rSCAN gives HfV3Si8 in Amm2 (+1.5% uniaxial strain along [001]) a theoretical electronic band gap of 0.00 eV.
PBE gives TiYAl2O6 in P-3m1 (applied [1-100]–[0001] shear of +6.75%) an average nearest-neighbor distance of 1.929 Å, a shortest Al nearest-neighbour distance of 1.859 Å and a maximum distance from Al to its first-shell neighbors of 1.919 Å.
PBEsol predicts that ordered Ga0.5Al0.5As in P3m1 ((0001) plane strained biaxially by -2.4%, remaining dimensions unchanged) has a theoretical electronic band gap of 0.98 eV.
PBE gives Sr2Ca2Sb2O in Imm2 a hole effective mass (harmonic mean over directions) of 0.260 m_0.
PBE predicts that Na4Hg2SbAs in Amm2 has a density ρ of 5.365 g/cm³, an average nearest-neighbor distance of 3.051 Å, a unit-cell edge length a of 5.777 Å, a unit cell dimension b of 9.037 Å, a c-axis length of 8.180 Å and a mean Hg-site bond distance (CN = 4) of 2.928 Å.
MACE-MPA-0 (machine-learned potential) gives CoRuCu in I4mm a formation energy from the elements of 0.22 eV atom⁻¹.
TPSS predicts that Hf3CN2 in P-3m1 (+1.6% biaxial strain parallel to (0001)) has a density of electronic states g(E) within roughly 0.2 eV on either side of the Fermi level of 0.275 states/eV per atom.
PBE gives CaAl2HfO6 in R32 a mean atomic volume of 10.1 Å³/atom.